Simulation summary

We ran GAM on Fe5Ag4Ni (Pmmm) and found that its magnetic moment is 1.54 μ_B/atom.
We ran r²SCAN+rVV10 on a freestanding sheet of CrPS3Te (C2/m) (thickness 1 layer) and found that its magnetic moment is 0.50 μ_B/atom.
We ran DFT (PBEsol) on a (001)-oriented slab of CoCr3 (approximately 8 Å thick, {110} in cubic notation, with iron replacing the outermost cobalt) (remark: doubtful) and found that its magnetic moment is 0.30 μ_B/atom.
We ran DFT (PBEsol) on a (110)-oriented surface of Co4NiPt (Pmm2) (6.2 Å thick) and found that its magnetic moment is 1.34 μ_B/atom.
We ran DFT (r2SCAN) on BaCuFeGa5 (C2/m) and found that its magnetic moment is 0.23 μ_B/atom.
We ran BEEF-vdW on Ag4MnPt4 (Cm) and found that its magnetic moment is 0.50 μ_B/atom.
We ran optPBE-vdW on Fe3GaSi2 (P6/mmm) and found that its magnetic moment is 0.67 μ_B/atom.
We ran HISS on Ba2NiO6U (Fm-3m) and found that its magnetic moment is 0.20 μ_B/atom.
We ran DFT (LDA) on a (100)-oriented surface of Fe4NiPt4 (I4/mmm) (8.1 Å thick) and found that its magnetic moment is 1.52 μ_B/atom.
When L12 PtNi3 (Pm-3m) is calculated with HSEsol, the magnetic moment is 0.71 μ_B/atom. Experimentally, it has a saturation moment per atom of 0.415 μB (Cu3Au type, 0 K, ordered state).
We ran HSEsol on a (001)-oriented surface of Cl4Cs2O2Pu (C2/m) (17.7 Å thick) and found that its magnetic moment is 0.22 μ_B/atom.
When a (110)-oriented slab of FeMn4Ni4Pt (thickness ≈ 9 Å, indices referred to the ordered cell, Pd substituted for the outermost Mn) is calculated with DFT (r2SCAN), the magnetic moment is 1.86 μ_B/atom.
When a (100)-oriented surface of Fe5Ir (Cmmm) (4.0 Å thick) is calculated with hybrid DFT (HSE06), the magnetic moment is 2.64 μ_B/atom.
When a (001)-oriented surface of Co6Fe5Si (Immm) (5.9 Å thick) is calculated with PBEsol+SOC, the magnetic moment is 1.81 μ_B/atom.
When Mo2S6Se2TaV (Pm) is calculated with r²SCAN+D3(BJ), the magnetic moment is 0.15 μ_B/atom.
When NiC2N2S2 (C2/m) is calculated with DFT (LDA), the magnetic moment is 0.25 μ_B/atom.
When the (100) surface of Mn2Pt5Zn (Pbam) (13.6 Å film) is calculated with SOGGA, the magnetic moment is 1.10 μ_B/atom.
We ran HISS on a (111)-oriented slab of Ir3Rh (ca. 9 Å thick, outermost rhodium exchanged for iron) (remark: doubtful) and found that its magnetic moment is 0.63 μ_B/atom.
We ran hybrid DFT (HSE06) on a (101)-oriented slab of IrNb (ca. 9 Å thick, outermost niobium exchanged for manganese) and found that its magnetic moment is 0.94 μ_B/atom.
We ran DFT (r2SCAN) on a (100)-oriented slab of AlMn (thickness ≈ 8 Å, indices referred to the ordered cell, Ga substituted for the outermost Al) and found that its magnetic moment is 1.58 μ_B/atom.
When a (001)-oriented surface of AmP (Fm-3m) (16.8 Å thick) is calculated with DFT (PBEsol), the magnetic moment is 3.00 μ_B/atom.
When Al6Gd2YZn6 (Fmmm) is calculated with hybrid DFT (HSE06), the magnetic moment is 0.95 μ_B/atom.
We ran r²SCAN+rVV10 on Mn2O8SnSr2 (C2/m) and found that its magnetic moment is 0.46 μ_B/atom.
We ran DFT (r2SCAN) on a freestanding sheet of Hf3S4Se4V (Pm) (2 monolayers) and found that its magnetic moment is 0.09 μ_B/atom.
We ran PBEsol+SOC on CoF6K2 (Fm-3m) and found that its magnetic moment is 0.11 μ_B/atom.
When a (11-20) film of CsReCl6 (about 14 Å thick (on the ordered crystal's own axes)) is calculated with hybrid DFT (HSE06), the magnetic moment is 0.25 μ_B/atom.
We ran hybrid DFT (HSE06) on Ba4Co2Cu4O4SSe3 (Amm2) and found that its magnetic moment is 0.33 μ_B/atom.
When a (0001)-oriented surface of MnNi3 (P63/mmc) (8.1 Å thick) is calculated with HISS, the magnetic moment is 1.64 μ_B/atom.
When CoNiPdPt (I-4m2) is calculated with vdW-DF-cx, the magnetic moment is 0.80 μ_B/atom.
When the (100) surface of K2CuVS4 (Fddd) (5.3 Å film) is calculated with r²SCAN+rVV10, the magnetic moment is 0.12 μ_B/atom.
When a (10-10)-oriented surface of Co3FePd2 (P-3m1) (9.1 Å thick) is calculated with DFT (PBEsol), the magnetic moment is 1.45 μ_B/atom.
We ran DFT (PBEsol) on the (010) surface of Ru3Pt2Ni (Cm) (6.8 Å film) and found that its magnetic moment is 0.22 μ_B/atom.